Calculated properties

Compound & System & Method & Remark & Result \\
\hline
otherwise adsorbate-free InN(10-10) surface & reaction AlCl3(g) + NH2* → NH(AlCl2)* + HCl(g) (exchange with a surface group; the two bonds swap partners) at a surface In atom, with an H-terminated N neighbour, 1.61 nm² supercell & rev-vdW-DF2//r2SCAN+rVV10 & not checked against measurements; other bonds change too; the surface rearranged as it relaxed & net reaction energy including product desorption, from separated reactants to separated products -1.30 eV; reaction energy from separated reactants to adsorbed products, before desorption -2.10 eV; E_des of the gaseous product 0.80 eV \\
the reaction CH3* → CH2* + H* on Si-terminated CoSi2(111) precovered with 5.4 CH3 per nm² & 1.12 nm² cell & optB88-vdW//rev-vdW-DF2 & not checked against measurements; the surface itself rearranges; the layer rearranges into a lower form than its reference & reaction energy at infinite separation of the adsorbed species 0.43 eV \\
clean AlN(000-1) with a 2×2 Al-adatom reconstruction & reaction NH2N(CH3)2(g) → NH2* + N(CH3)2* (dissociative adsorption; NH2 goes to the N rest atom and N(CH3)2 to the Al adatom) at an adatom and the nearest rest atom (bare Al and bare N), surface cell area 1.00 nm² & RPBE//r2SCAN+rVV10 & not checked against measurements; a state may be no true minimum & energy change on going from the separated reactants to the product -1.84 eV \\
SiH₃Br* → SiH₃* + Br* on Si-terminated ZrSi₂(021) (c < a < b) & - & r2SCAN+rVV10//rev-vdW-DF2 & not checked against measurements & reaction energy at infinite separation of the adsorbed species -1.84 eV \\
WO₂Cl₂(a) + Si(CH₃)₃(a) → WO₂Cl(a) + SiCl(CH₃)₃(a) on a W(110) surface & - & optB88-vdW//rev-vdW-DF2 & this method puts whole depositions too far uphill; a pose with a barely broken bond is lower & reaction energy at infinite separation of the adsorbed species 0.68 eV \\
amorphous SiO2 with 4.1 OH per nm² & reaction O-H* + O-B(OiPr)2* → (O)2B(OiPr)* + iPrOH (later ligand exchange; following O-H* + B(OiPr)3 → O-B(OiPr)2* + iPrOH; the grafted B is bonded to one O of the surface), 1.45 nm² cell & rev-vdW-DF2//r2SCAN+rVV10 & not checked against measurements; one patch of a glass that a learned potential made & reaction energy ΔE with the products at infinite separation 1.03 eV; reaction energy at the most stable site found, to the separated products 1.01 eV; energy of reaction to the adsorbed products, without desorption 0.61 eV; desorption energy E_des of the gaseous product 0.43 eV \\
otherwise adsorbate-free GaAs(110) surface & reaction H* + H* → H2(g) (recombinative desorption) at two bonded surface atoms (Ga-H and Sb-H), surface cell area 1.35 nm² & ωB97M-V//r2SCAN+rVV10 & not checked against measurements & reaction energy with products at infinite separation -0.03 eV; pre-desorption reaction energy (to adsorbed products) -0.15 eV; E_des of the gaseous product 0.12 eV \\
reaction Ir(C2H4)2(Cp)* → Ir(C2H4)2* + (Cp)* on Si-terminated IrSi(011) (axes b < a < c) & - & rev-vdW-DF2 & this method puts whole depositions too far uphill & reaction energy at infinite separation of the adsorbed species -1.25 eV \\
reaction cyclo[C(CH3)(NCH3)N(CH3)Si]* → SiC(CH3)(NCH3)2* on Ni/Si-terminated NiSi(010) (axes b < a < c) & - & rev-vdW-DF2 & not checked against measurements; a bond is so stretched that an adsorbate may be little more than its pieces; the surface itself rearranges; a pose that displaces a surface atom is lower & reaction energy at infinite separation of the adsorbed species -0.05 eV \\
the reaction BH* → B* + H* on Ir(100) & - & RPBE//rev-vdW-DF2 & not checked against measurements & reaction energy at infinite separation of the adsorbed species -0.37 eV \\
the reaction Co(tmeda)Cl2* + Al* → Co(tmeda)Cl* + AlCl* on Co(0001) & tmeda: tetramethylethylenediamine & rev-vdW-DF2 & this method puts whole depositions too far uphill; a bond is so stretched that an adsorbate may be little more than its pieces; a pose with a barely broken bond is lower & reaction energy at infinite separation of the adsorbed species -0.50 eV \\
the reaction Ti(N(CH3)2)3(Cp)* → Ti(CH3NCH2)(N(CH3)2)2(Cp)* + H* on N/Ti-terminated TiN(100) & - & r2SCAN+rVV10//rev-vdW-DF2 & this method puts whole depositions too far uphill & reaction energy at infinite separation of the adsorbed species -0.09 eV \\
reaction SiH3CH3* → CH3* + SiH3* on Si-terminated NiSi2(111) precovered with 5.2 CH3 per nm² & 1.15 nm² surface supercell & RPBE//rev-vdW-DF2 & not checked against measurements & reaction energy at infinite separation of the adsorbed species 0.15 eV \\
Al(C₂H₅)₂ + RuF₅ → Al(C₂H₅)₂F + RuF₄ reaction with all species adsorbed on Al/Ru-terminated RuAl(110) & - & rev-vdW-DF2 & this method puts whole depositions too far uphill & reaction energy at infinite separation of the adsorbed species -1.60 eV \\
β-Si₃N₄(0001) with OH and NH coverages of 6.0 and 6.0 nm⁻² & etch step (*N)SiF3 + HF(g) + H2O(g) → *NH + H2O(g) + SiF4(g) (HF breaking the last Si-N back bond, with H2O as the proton's relay; once the site has reacted with 2 HF), 1.50 nm² supercell & HSE06-D3(BJ)//r2SCAN+rVV10 with a ωB97M-V cluster correction & not checked against measurements; the reference surface relaxed to a lower form; the surface is metastable, as it has a lower form & reaction energy ΔEr (free reactants → free products) -0.70 eV; reaction energy from separated reactants to adsorbed products -1.55 eV; E_des (both gaseous products together) 0.85 eV \\
otherwise H-terminated Ge(001)-(2×1) & reaction SnCl4(g) → SnCl3* + Cl* (dissociative adsorption; SnCl3 goes to the Sn atom and Cl to the Ge atom) at neighbouring atoms of two dimers in one row (bare Ge and bare Sn), surface cell area 2.56 nm² & rev-vdW-DF2//r2SCAN+rVV10 & not checked against measurements & energy change on going from the separated reactants to the product -2.21 eV \\
CH₃CHCHNCH₃* → CH₃CCHNCH₃* + H* on θ-CuAl₂(101) (Al/Cu-terminated) & - & r2SCAN+rVV10//rev-vdW-DF2 & not checked against measurements; the surface itself rearranges & reaction energy at infinite separation of the adsorbed species -0.01 eV \\
otherwise clean GaN(10-10) & reaction H* + H* → H2(g) (recombinative desorption) at two bonded surface atoms (In-H and N-H), 1.32 nm² cell & RPBE//r2SCAN+rVV10 & not checked against measurements & reaction energy with products at infinite separation 1.89 eV \\
reaction HCOOH* → CHOH* + O* on Ru(0001) precovered with 1.3 COD per nm² & 1.59 nm² cell, cod: 1,5-cyclooctadiene & RPBE//rev-vdW-DF2 & not checked against measurements; an adsorbed state may be short-lived & reaction energy at infinite separation of the adsorbed species -0.06 eV \\
hydroxylated hexagonal La2O3(0001), with 10.0 OH per nm² & reaction O-H* + O-Zr(NMe2)3* → (O)2Zr(NMe2)2* + HNMe2 (later ligand exchange; following O-H* + Zr(NMe2)4 → O-Zr(NMe2)3* + HNMe2; the grafted Zr is bonded to one O and two OH of the surface), 1.20 nm² cell & HSE06-D3(BJ)//r2SCAN+rVV10 & not checked against measurements & reaction energy with products at infinite separation 0.21 eV; pre-desorption reaction energy (to adsorbed products) -0.45 eV; E_des of the gaseous product 0.66 eV \\
elementary step Al(C₂H₅)₃* + NiCl₂* → Al(C₂H₅)₃Cl* + NiCl* on Al-terminated NiAl(100) & - & rev-vdW-DF2 & this method puts whole depositions too far uphill & reaction energy at infinite separation of the adsorbed species -0.05 eV \\
the reaction CH3CH2OH* → CH2CH2OH* + H* on Rh(111) precovered with 1.9 (Cp) per nm² & 1.57 nm² cell & rev-vdW-DF2 & not checked against measurements & reaction energy at infinite separation of the adsorbed species 0.00 eV \\
amorphous GeS2 & reaction Ge-S + H2S → Ge-SH + H-S of one molecule with one Ge-S bond, at one 2.22 Å bond picked as typical, with the attacked Ge bonded to 4 S, and the leaving S to 2 Ge at an angle of 106° to the bond & PBE0-D3(BJ) on r2SCAN+rVV10 geometries & the same calculation in r2SCAN+rVV10 missed its lab check on reaction energies; a learned potential made the glass & product-state energy with the free molecule plus empty glass as the zero of energy (negative = more stable) 0.09 eV \\
Ge(111):H with one H per top Ge & etch step (*Ge)Si(OH)3 + H(g) → *Ge• + SiH(OH)3(g) (H• breaking the last Si-Ge back bond, from the Si side), surface unit cell of 1.25 nm² & HSE06-D3(BJ)//r2SCAN+rVV10 with a CCSD(T) cluster correction & not checked against measurements & reaction energy ΔE = E(separated products) − E(separated reactants) -1.05 eV; reaction energy from the separated reactants to the adsorbed products, before desorption -1.34 eV; desorption energy (E_des) of the gas-phase product 0.29 eV \\
reaction Cu(hfac)(vtms)* → Cu(hfac)* + vtms* on Cu(111) & hfac: hexafluoroacetylacetonate, vtms: vinyltrimethylsilane, SiC5H12 & optB88-vdW//rev-vdW-DF2 & this method puts whole depositions too far uphill & reaction energy at infinite separation of the adsorbed species 0.56 eV \\
surface reaction AlH₃Cl* + ZrCl₃* → ZrHCl₃* + AlH₂Cl* on an Al-terminated (110) slab of D0_23 ZrAl₃ & - & r2SCAN+rVV10//rev-vdW-DF2 & this method puts whole depositions too far uphill & reaction energy at infinite separation of the adsorbed species -0.95 eV \\
Si₀.₅Ge₀.₅(001)-(2×1) at the Si in-plane lattice parameter (ε = −2.0%), otherwise clean & reaction Si2H5* → SiH2* + SiH3* (decomposition of an adsorbed fragment; the group's SiH3 moves to a surface Si atom that is two bonds from its site, and its Si atom bonds to a surface Ge atom that is two bonds from its site) at the two atoms of one dimer (Si-Si2H5 and Si-H), surface cell area 2.36 nm² & RPBE//r2SCAN+rVV10 & not checked against measurements; one random arrangement of the alloy; the reference surface isn't in its lowest form & reaction energy for forming the product at the most favorable site found -0.65 eV \\
the reaction SiH2I2* → SiHI2* + H* on Si-terminated NbSi2(10-12) precovered with 13.7 Si per nm² & 1.53 nm² cell & RPBE//rev-vdW-DF2 & not checked against measurements; the layer has a lower arrangement that the search missed & reaction energy at infinite separation of the adsorbed species -0.82 eV \\
pristine Nb(110) surface & reaction WCl5 → WCl4* + Cl* (dissociative adsorption), surface cell area 1.23 nm² & RPBE//r2SCAN+rVV10 & not checked against measurements; other bonds change too & energy change on going from the separated reactants to the product -5.75 eV \\
CH₃CH₂CH₂* → CH₃CH₂CH* + H* step on a η2-CuAl(001) slab with Al/Cu termination, Miller indices referred to axes b < c < a & - & r2SCAN+rVV10//rev-vdW-DF2 & not checked against measurements & reaction energy at infinite separation of the adsorbed species 0.71 eV \\
reaction Ir(cyclo[CCHCHCHCH])* → Ir* + cyclo[CCHCHCHCH]* on Al/Ir-terminated IrAl(110) precovered with 4.9 AlCl per nm² & 1.02 nm² surface supercell & RPBE//rev-vdW-DF2 & this method puts whole depositions too far uphill; the layer rearranges into a higher form than its reference, and a lower one may exist; an adsorbed state may be short-lived & reaction energy at infinite separation of the adsorbed species 0.87 eV \\
BPSG (Si₂₈B₆P₄O₇₅ model, Si:B:P = 14:3:2) & reaction P-O + HCl → P-Cl + H-O of one molecule with one P-O bond, one representative 1.56 Å P–O bond in a 138° P–O–Si linkage, with 4 O ligands on the attacked P and 1 P and 1 Si on the leaving O & r2SCAN+rVV10 & this method missed its lab check on reaction energies; the glass is a bond-switching model & product-state energy with the free molecule plus empty glass as the zero of energy (negative = more stable) 0.55 eV \\